Calculated properties

[LDA] IrAg2Zn8(010) slab (Immm), film thickness 10.1 Å: work function φ = 4.38 eV